DFT results

1. trigonal AlIn2NAs2 (P3m1, #156), (11-20) surface plane, 3.9 Å thick layer: PBEsol electron affinity 3.81 eV
2. monoclinic Bi2ScS4Cl (C2/m, #12), (010) surface plane, 9.8 Å thick layer: r2SCAN electron affinity 4.76 eV
3. ScIn4N5 (Cm), (010) surface, 7.0 Å film: r2SCAN+D3(BJ)-ATM electron affinity 3.94 eV
4. monoclinic Sn3MgO4 (C2/m, #12), nanosheet, 1-layer slab: HSE06+D3 electron affinity 2.44 eV
5. orthorhombic TlI3 (Pnma, #62), (010) surface plane, 15.5 Å thick layer: r2SCAN electron affinity 4.52 eV
6. rhombohedral CuNiF6 (R-3, #148), (11-20) surface plane, 7.3 Å thick layer: r2SCAN+rVV10 (remark: doubtful) electron affinity 8.73 eV
7. orthorhombic Al4InP2As3 (Imm2, #44), (100) surface plane, 6.0 Å thick layer: MS2 electron affinity 4.96 eV
8. Al5P3As2, thin (010)-oriented layer, slab thickness ca. 8 Å, Miller indices {110} referred to the underlying cubic lattice: HSE06 electron affinity 4.17 eV
9. half-Heusler RuVSb, (110) surface plane, 8.4 Å thick layer: r2SCAN electron affinity 4.23 eV
10. half-Heusler RhTiSb, (110) surface plane, 10.7 Å thick layer: LDA electron affinity 4.40 eV
11. tetragonal Be2SrPAs (I4mm, #107), (100) surface plane, 7.4 Å thick layer: r2SCAN (remark: doubtful: the cells may differ in a second way, such as a distortion that only some of them made, so their differences needn't come from the stated change) electron affinity 3.49 eV
12. InSbSe3, nanosheet: HISS electron affinity 4.67 eV
13. tetragonal ZrGeO4 (I41/amd, #141), (110) surface plane, 7.1 Å thick layer: r2SCAN+rVV10 electron affinity 3.97 eV
14. RhSbSe4, P_Se center (next to 1 Rh and 2 Sb) in a sheet, 1 of 24 replaced: r2SCAN electron affinity 5.45 eV
15. hexagonal Al2C (P63/mmc, #194), (11-20) surface plane, 9.3 Å thick layer: MS-B86bl electron affinity 3.97 eV
16. TlAcI, nanosheet: BEEF-vdW electron affinity 3.70 eV